DFT results

| Compound | Case | Theory | Remark | Result |
|---|---|---|---|---|
| C at the asymmetric 61.9° grain boundary (1 -5 5)/(-7 -1 1) (Σ17) in bcc Mo | lowest arrangement found, 1.41 solute atoms per nm² | r2SCAN + Landauer transport | this method missed its lab check on pure metals' clean boundaries | solute-induced increase in specific grain boundary resistance 0.112 fΩ m²; resistance-area product 1.06 fΩ m²; average reflection probability R for electrons incident from the (1 -5 5) grain 54.9 %; average reflection probability R for electrons incident from the (-7 -1 1) grain 57.4 %; Landauer conductance per unit cross-sectional area 0.5275 ×10¹⁵ S/m² |
| free pair of neutral neon and copper atoms | lowest electronic state found, spin-unrestricted | scalar-relativistic r2SCAN | - | twice the total spin projection (2S_z) at 0.15 Å 1; twice the total spin projection (2S_z) at 0.2 Å 1; twice the total spin projection (2S_z) at 0.25 Å 1; twice the total spin projection (2S_z) at 0.3 Å 1; twice the total spin projection (2S_z) at 0.35 Å 1; twice the total spin projection (2S_z) at 0.4 Å 1 |